{"formula": "corundum (aluminum(III) oxide)", "case": "O_{i}–O_{i}, charge state 0", "xc": "r²SCAN", "Bader charge of Al (mean over 2 atoms 3.2 Å from the defect's centre) [e]": 2.50, "Bader charge of O (mean over 2 atoms 3.8 Å from the defect's centre) [e]": -1.66}
{"formula": "AlN(0001) with 75% NH2 and 25% NH3 on the top-layer Al sites", "case": "Al atom (bonded to 3 Cl, and to 3 N of the surface) of intact adsorbed AlCl3, adsorbed at an areal density of 1.00/nm²", "xc": "r2SCAN on r2SCAN+rVV10 geometries", "remark": "the slab has an unscreened polarization field", "Bader charge of Al (ground state) [e]": 2.44, "Bader charge of Al (with the core hole, counting its charge) [e]": 2.60, "adsorbate's gain of Bader electrons with the core hole (which overstates the charge transfer)": 0.39}
{"formula": "clean NiAl(110)", "case": "surface Al atom (bonded to 6 Ni and 4 Al, and to I of the adsorbate; 0.1 Å below the adsorbate-free surface's top heavy atom; one of 4 alike) beside reacted SiI4 (split into Si (on Al and Ni) and 4 × I (on Al and Ni)), adsorbed at an areal density of 1.08/nm²", "xc": "r2SCAN on r2SCAN+rVV10 geometries", "remark": "other products may be lower", "Bader charge of Al (ground state) [e]": 1.68, "Bader charge of Al (with the core hole, counting its charge) [e]": 0.05, "range of the initial-state Al 2p3/2 shifts over the like atoms (highest less lowest) [eV]": 0.21}
{"formula": "TiN", "sg": "Fm-3m", "case": "Al migration by the vacancy mechanism, on N's site, paired with a vacancy of N", "xc": "r²SCAN", "Bader charge of Al (at the transition state) [e]": 0.32, "magnetic moment of Al (at the transition state) [μB]": 0.0, "relaxation volume (at the transition state) [Å³]": 17.7, "shortest Al-N distance (at the transition state) [Å]": 1.79, "shortest Al-Ti distance (at the transition state) [Å]": 2.32}